DFT results

| Compound | Case | Theory | Remark | Result |
|---|---|---|---|---|
| pristine Al(111) | surface Al atom (bonded to 9 Al, and to O of the adsorbate; level with the adsorbate-free surface's top heavy atom; one of 2 alike) beside reacted NO (split into N (on Al) and O (on Al)), coverage 0.91 per nm² | RPBE ΔSCF on r2SCAN+rVV10 geometries | its lab check passed, but had no case like this; other products may be lower | EB(Al 2p3/2) (EF = 0, calibrated to one experimental line) 73.06 eV; ΔEB(Al 2p3/2) relative to the substrate line 0.42 eV |
| clean α-Al2O3(1-102) surface | surface Al atom (bonded to 5 O, and to O of the adsorbate; 0.3 Å below the adsorbate-free surface's top heavy atom; one of 2 alike) beside intact adsorbed acetylacetone (enol), coverage 0.82 per nm² | r2SCAN ΔSCF on r2SCAN+rVV10 geometries | its calibration, in a metal, may not carry over; at best metastable, as a reacted form is lower | Al 2p3/2 BE (vs. E_vac of the adsorbate-free surface, one-point calibration to experiment) 79.32 eV |
| partially F-terminated AlN(0001) (three F to every four top Al atoms) | surface Al atom (bonded to 3 N; 1.9 Å below the adsorbate-free surface's top heavy atom) beside intact adsorbed ZnEt2, coverage 1.00 per nm² | HSE06 ΔSCF on r2SCAN+rVV10 geometries | its lab check passed, but had no case like this; the slab has an unscreened polarization field; the slab's own field lowers the top's lines by roughly 0.55 eV against the substrate's; its calibration, in a metal, may not carry over; at best metastable, as a reacted form is lower; a bond of the surface opens | Al 2p3/2 BE (vs. E_vac of the adsorbate-free surface, one-point calibration to experiment) 80.81 eV |
| hydroxylated (0001) surface of hexagonal La2O3 with 10.0 OH groups per nm² | Al atom (in AlClHO; bonded to O and Cl, and to 2 O of the surface) of the adsorbed product of the step O-AlCl2* + H2O → O-AlCl(OH)* + HCl (earlier: AlCl3 monomer binds at O-H and loses Cl as HCl), coverage 0.83 per nm² | r2SCAN ΔSCF on r2SCAN+rVV10 geometries | its lab check passed, but had no case like this; one of several forms of this termination; the surface is metastable, as it has a lower form; its calibration, in a metal, may not carry over; the product may have lower forms; a little less sure, as it converged slowly | Al 2p3/2 BE (vs. E_vac of the adsorbate-free surface, one-point calibration to experiment) 77.48 eV |